| crystal | symmetry | method | K_0 [GPa] |
|---|---|---|---|
| LuBN2 | P2_1 | DFT-r2SCAN | 158 |